| Formula | Space group | Case | Functional | Remark | Result | measured |
|---|---|---|---|---|---|---|
| YLuTa2O8 | P2 | neutral Lu self-interstitial (Lu_i), 24-atom cell | optB88-vdW | - | total spin magnetic moment of the cell 0.997 Bohr magnetons; maximum site-projected spin moment 0.306 Bohr magnetons | - |
| ScBN2(1 0 0) surface | C2/m | 10.1 Å film | GGA-PBE | - | work function Φ 4.72 eV | - |
| Li3Mo2AlO6 | C2/m | - | DFT-LDA | - | a 10.13 Å; unit-cell parameter b 2.772 Å; c-axis lattice parameter 8.185 Å; crystal density 5.450 g/cm³; average distance from each atom to its closest neighbor 1.959 Å; β (conventional cell) 117.1 ° | - |
| B2 AlCo | - | - | optB88-vdW | - | mean density of states in a window of roughly ±0.4 eV centred on E_F 0.515 states/eV per atom; G_VRH 106.7 GPa; isotropic Young's modulus in the Voigt–Reuss–Hill (VRH) scheme 267.8 GPa; Poisson's ratio (Hill) 0.254; isotropic aggregate V_P 7.227 km/s; speed of sound (shear waves, polycrystal) 4.149 km/s | Young's modulus = 294 GPa (B2) |
| WMoS2Te2 | P3m1 | neutral S vacancy (VS) (next to 3 Mo), 24-atom cell | rev-vdW-DF2 | - | average outward breathing displacement of the defect's nearest neighbours -0.018 Å; greatest distance moved by any host atom 0.049 Å | - |
| In3PAsSb | Imm2 | (100) surface, 6.5 Å film | GGA-PBEsol | - | E_vac − E_CBM 4.62 eV | - |
| rock-salt ZnO | Fm-3m | (001) surface, 14.9 Å film | vdW-DF-cx | - | valence band maximum below the vacuum level 4.89 eV | ZnO (P63mc): ionisation energy = 7.92 eV |
| SnSi2Ge3(1 0 0) surface | I-4m2 | 4.1 Å film, hydrogen-capped | PBE0@PBE | - | calculated bandgap energy 2.85 eV | - |
| GaAlNAs | Pmm2 | C substituting for N, 12.5% C | GGA-PBE | - | a 3.458 Å; unit-cell parameter b 3.670 Å; c-axis lattice parameter 5.239 Å; average distance from the impurity site to the 4 nearest atoms 2.025 Å; relative change in volume per atom 0.444 % | - |
| WGeSi | Cmmm | - | GGA-PBEsol | - | volume 14.2 Å^3/atom | - |
| Ca2Cd6SiGe | P4mm | - | GGA-PBE | - | mean density of states in a window of roughly ±0.4 eV centred on E_F 0.389 states/eV per atom | - |
| OsRuAl4(1 0 0) surface | C2/m | 8.4 Å film | GGA-PBE | - | calculated bandgap energy 0.00 eV | - |
| In4GaSb5(1 0 0) surface | Imm2 | 6.8 Å film | PW91 | - | E_vac − E_CBM 4.30 eV | - |
| CsAlO2 | Fd-3m | neutral O vacancy, 32-atom cell | GGA-PBE | - | calculated width of the largest electronic gap close to E_F 3.340 eV; calculated HOMO-LUMO energy gap ΔE_HL 3.340 eV | - |
| TaGa2Al | I-4m2 | - | PET-OMat-S (machine-learned potential) | - | elastic stiffness coefficient c44 74.83 GPa; Poisson's ratio (Hill) 0.251; isotropic aggregate V_P 5.144 km/s; speed of sound (shear waves, polycrystal) 2.966 km/s; Debye temperature from elastic constants 389.2 K | - |
| InGaSe2 | P4/mmm | neutral Se vacancy (VSe) (next to 2 Ga and 4 In), 32-atom cell, from the pure elements | GGA-PBEsol | - | E_f 1.20 eV | - |
| PtCu2(1 1 0) surface | Immm | 10.9 Å film | GGA-PBE | - | average distance from each atom to its closest neighbor 2.638 Å; film thickness (nucleus to nucleus) 8.753 Å; separation of the closest pair of atoms 2.633 Å | - |
| GaBNSb | R3m | substitutional Si impurity at the B site (SiB), 1 in 7 | DFT-LDA | - | mean density of states in a window of roughly ±0.4 eV centred on E_F 0.163 states/eV per atom | - |
| SnGe2SiO8 | Imm2 | neutral Ge vacancy (site 2 of 2), 36-atom cell, from the pure elements | GGA-PBEsol | - | E_f 11.17 eV | - |
| SnGeO4 | P2/c | Cl substituting for O (next to 1 Ge and 2 Sn), 1 in 16 | GGA-PBEsol | - | calculated width of the largest electronic gap close to E_F 0.747 eV; calculated HOMO-LUMO energy gap ΔE_HL 0.000 eV | - |
| Sc4AlInN6 | Cm | - | PET-MAD-S 1.6 (machine-learned potential) | - | highest zone-center phonon frequency of the computed cell 635.6 cm^-1; formation energy referenced to the C2/m phases of Sc2InN3 and Sc2AlN3 0.407 meV atom⁻¹ | - |
| Ni2Zn2SbAs | P4mm | substitutional Ga impurity at the As site (GaAs), 1 in 4 | GGA-PBEsol | - | energy of substitution -0.35 eV | - |
| MgInAlO4 | R3m | (11-20) surface, 6.6 Å film | GGA-PBE | - | E_vac − E_CBM 4.04 eV | - |
| Bi5SbSeTe8 | Cm | sheet, 2 layers | r2SCAN+rVV10 | - | E_vac − E_CBM 4.47 eV | - |
| SnGeSiN4(0 1 0) surface | P21/m | 4.7 Å film | HSE06@PBE | - | E_vac − E_CBM 5.46 eV | - |
| Hg2CdTe3 | C2 | - | GGA-PBEsol | - | volume 30.1 Å^3/atom | - |
| Ni2CuZn | Fm-3m | neutral Ni-on-Cu antisite (NiCu), 32-atom cell | GGA-PBEsol | - | average outward breathing displacement of the defect's nearest neighbours -0.011 Å; greatest distance moved by any host atom 0.011 Å | - |
| Sc5InN6 | P-3m1 | neutral Sc vacancy (VSc) (site 1 of 3), 36-atom cell | GGA-PBEsol | doubtful: the moment doesn't fit the electron count, so bands are partly filled on this k-mesh | calculated width of the largest electronic gap close to E_F 0.524 eV; calculated HOMO-LUMO energy gap ΔE_HL 0.000 eV | - |
| w-InN(10-10) surface | - | 9.2 Å film | vdW-DF-C09 | - | E_vac − E_CBM 4.71 eV | InN (P63mc): electron affinity = 5.8 eV |
| NiCuAl2 | Imm2 | (100) surface, 6.9 Å film | PET-OMat-S (machine-learned potential) | - | surface energy 1.48 J m⁻² | - |
| Sc2NbVAl4Sb4 | C222 | - | GGA-PBEsol | - | formation energy per atom -0.27 eV per atom | - |
| chalcopyrite CdSiAs2 | - | - | PET-OMAD-S (machine-learned potential) | - | volume 23.7 Å^3/atom | - |